Simulation summary

Ca2Pd6Sn [#164], (0001) slab, film thickness 6.0 Å by LDA (remark: doubtful: it includes the strain energy of another functional's geometry) -> surface energy 1.22 J/m^2
Y2Zn2Al, (100) film, about 10 Å thick (on the ordered crystal's own axes) by HSE -> N(E) within ~0.2 eV of EF 0.748 states/eV per atom
Al2As7Ga5 [#44], neutral As_{Ga} defect (site 3 of 3), 28-site supercell, all Δμ = 0 relative to the elemental phases by HSE (remark: doubtful: it includes the strain energy of another functional's geometry) -> formation enthalpy 2.45 eV
MgNi4Zn [#216], Ga_{Zn} defect, 1 of 4 replaced by GGA-PBEsol -> substitution energy E_sub -0.30 eV
CdGeO4Zn [#74] by r²SCAN -> lattice parameter along the a axis 5.959 Å, cell length b 6.086 Å, cell parameter along the c axis 8.912 Å
Cd3S2Se [#9], (010) slab, film thickness 3.6 Å by r²SCAN -> E_vac − E_CBM 3.61 eV
Ag3Ba5 [#69], Mg_{Ag} defect (10-fold site), 1 of 12 replaced by GGA-PBEsol -> lattice parameter along the a axis 12.35 Å, cell length b 12.36 Å, cell parameter along the c axis 16.37 Å, average distance from the impurity site to the 10 nearest atoms 3.842 Å, volume change per atom 1.775 %
CuNi2Ru [#123], (110) slab, film thickness 3.6 Å by BEEF-vdW -> vacuum work function 5.09 eV